We ran DFT-r2SCAN on ThCoSi3 (thorium cobalt silicide) (No. 107) and found that its density is 7.63 g/cc, its energy above the convex hull of competing phases is -19 meV/atom, its crystal binding energy relative to isolated atoms is 5.57 eV per atom and its electronic DOS g(EF) is 0.31 per eV per atom.
We ran r²SCAN+rVV10 on La3SiTe2 (No. 70) and found that its density is 5.91 g/cc, its energy above the convex hull of competing phases is -17 meV/atom, its crystal binding energy relative to isolated atoms is 5.33 eV per atom and its electronic DOS g(EF) is 0.38 per eV per atom.
When the Mn-Ga compound Mn3Ga (No. 139) is calculated with the RPA on formation and cohesion (on r²SCAN's orbitals) (remark: from α-Mn), the formation energy in the random phase approximation is -0.152 eV per atom.
When Pd2B (palladium boride) (No. 58) is calculated with DFT-r2SCAN, the shear modulus G is 49 GPa and the tensile modulus is 136 GPa.